DFT results

Hf1 S1 Se3 Sn1, V_Se⁰ (site 3 of 3) in a sheet, 24-atom cell
functional: HISS
remark: doubtful
E_vac − E_VBM: 6.5 eV